[ωB97M-V//ωB97X-D3(BJ)] gas-phase oxidative addition CoCp(CO) + HCl → CoHCpCl(CO) (remark: this method missed its lab check on transition metals' reaction enthalpies; a species has a lower, rearranged form): enthalpy of reaction at 298 K = -49.0 kJ mol⁻¹, molar Gibbs energy change on reaction at 100 °C and a pressure of 1 bar = 10.8 kJ mol⁻¹, molar Gibbs energy change on reaction at 200 °C and a pressure of 1 bar = 27.0 kJ mol⁻¹, molar Gibbs energy change on reaction at 300 °C and a pressure of 1 bar = 43.1 kJ mol⁻¹, molar Gibbs energy change on reaction at 400 °C and a pressure of 1 bar = 59.2 kJ mol⁻¹
[r²SCAN-D4//ωB97X-D3(BJ)] ligand redistribution InCl3(g) + AlI3(g) → InCl2I(g) + AlClI2(g) (remark: not checked against measurements): enthalpy of reaction at 298 K = -42.0 kJ mol⁻¹
[ωB97M-V//PBE0-D3(BJ)] the gas-phase reaction SiH3(NSi2H6) + H2O → SiH3(OH) + disilazane, NSi2H6: disilylamido (remark: not checked against measurements): reaction enthalpy at 298 K = -23.8 kJ mol⁻¹, Gibbs free energy of reaction at 298 K and 1 bar = -31 kJ mol⁻¹, Gibbs free energy of reaction at 500 K and 1 bar = -35 kJ mol⁻¹, Gibbs free energy of reaction at 700 K and 1 bar = -40 kJ mol⁻¹
[ωB97M-V//ωB97X-D3(BJ)] gas-phase reaction Al(CH3CH(CH3)O)(CH3)2 + Si(OH)(OSiH3)3 → Al(OSi(OSiH3)3)(CH3CH(CH3)O)(CH3) + CH4, second reactant: a molecular model of a lone silanol; surface modeled: silica (remark: not checked against measurements; the new group bends back onto the metal, which a surface may not allow): enthalpy of reaction at 298 K = -181.2 kJ mol⁻¹, molar Gibbs energy change on reaction at 100 °C and a pressure of 1 bar = -137.4 kJ mol⁻¹, molar Gibbs energy change on reaction at 200 °C and a pressure of 1 bar = -126.4 kJ mol⁻¹, molar Gibbs energy change on reaction at 300 °C and a pressure of 1 bar = -115.3 kJ mol⁻¹, molar Gibbs energy change on reaction at 400 °C and a pressure of 1 bar = -104.3 kJ mol⁻¹
[r²SCAN+rVV10//PBE0-D3(BJ)] the gas-phase reaction Al(C2H5)Br2 → Al(C2H5)Br + Br (remark: not checked against measurements): reaction enthalpy at 298 K = 418.7 kJ mol⁻¹
[CCSD(T)//PBE0-D3(BJ)] gas-phase reaction AlH3 → AlH + H2 (remark: not checked against measurements): reaction enthalpy at 298 K = 119.6 kJ mol⁻¹
[CCSD(T)//PBE0-D3(BJ)] gas-phase reaction SiBr3I → SiBr3 + I: reaction enthalpy at 298 K = 287.3 kJ mol⁻¹
[r²SCAN-D4//PBE0-D3(BJ)] gas-phase reaction Bi(NMe2)3 → BiH(NMe2)2 + MeN=CH2 (remark: not checked against measurements): reaction enthalpy at 298 K = 103.1 kJ mol⁻¹